Calculated properties

Calculations on CrMn2Ni (P4/mmm) with PBEsol (remark: doubtful) yield an E$_f$ of 0.1 eV/atom.